Compound & Case & Functional & Remark & Result \\
\hline
bcc Mo(110) / 9 atomic planes of O-terminated monoclinic MoO2(010) / bcc Mo(110) junction & listed from the bottom up, matched at 12:3:12 surface cells, strained by up to 2.8%, each crystal's close-packed rows turned from the last one's by 12° then 12° & RPBE & the same calculation in r2SCAN missed its lab check; an idealized interface; a layer is distorted or partly rebuilt; a lower structure may exist & work of adhesion per unit area of the upper Mo to the MoO2 1.65 J m-2 \\
coincidence interface of RuAl(110) with Ta-terminated WC-type TaN(0001) & matched at 6:10 surface cells, rotated by 24.7°, TaN strained by 1.6% and -0.5% & r²SCAN+rVV10 & the same calculation in r2SCAN missed its lab check; an idealized interface & work of adhesion 5.66 J m-2 \\
CsCl-type RhAl(110) / 4 atomic planes of hcp Ru(0001) / CsCl-type RhAl(110) junction & listed from the bottom up, matched at 5:10:5 surface cells, strained by up to 3.3%, close-packed rows parallel & r²SCAN & this method missed its lab check; an idealized interface & Dupré work of adhesion WA between Ru and the RhAl on top of it 3.94 J m-2 \\
face-centred cubic Rh(111) contact with a 7-atomic-layer rocksalt-structure TaN(111) interlayer, Ta-terminated & listed from the bottom up, matched at 4:3:4 surface cells, strained by up to 0.1%, each crystal's close-packed rows turned from the last one's by 30° then 30°, the two leads aligned & RPBE & the same calculation in r2SCAN missed its lab check; an idealized interface & work of adhesion per unit area of the upper Rh to the TaN 5.12 J m-2 \\
fcc Cu(111) / D022 Al3Hf(112) junction & listed from the bottom up, matched at 15:3 surface cells, strained by up to 3%, each crystal's close-packed rows turned from the last one's by 11° & r²SCAN & this method missed its lab check; an idealized interface & Wad (Al3Hf on Cu) 2.81 J m-2 \\
junction with 4 monolayers of bcc W(110) between two fcc Rh(111) electrodes & listed from the bottom up, matched at 6:5:6 surface cells, strained by up to 2.6%, each crystal's close-packed rows turned from the last one's by 19° then 19°, the two leads twinned & r²SCAN & this method missed its lab check; an idealized interface; it has moments that may be an artifact & work of adhesion between the tungsten and the upper rhodium 5.28 J m-2 \\
coincidence interface of Pnma NiSi(010) with two sheets of graphene & matched at 4:21 surface cells, rotated by 12.6°, graphene strained by 2.4% and 1% & r²SCAN+rVV10 & the same calculation in r2SCAN missed its lab check; an idealized interface; a lower structure may exist & work of adhesion 0.42 J m-2; W_sep (each side retains its interfacial atoms) 0.41 J m-2 \\
face-centred cubic Cu(111) contact with a 3-atomic-layer rocksalt-structure TiN(111) interlayer, N-terminated & listed from the bottom up, matched at 13:9:13 surface cells, strained by up to 1%, each crystal's close-packed rows turned from the last one's by 14° then 14°, the two leads aligned & RPBE & the same calculation in r2SCAN missed its lab check; an idealized interface & work of adhesion per unit area of the upper Cu to the TiN 2.35 J m-2 \\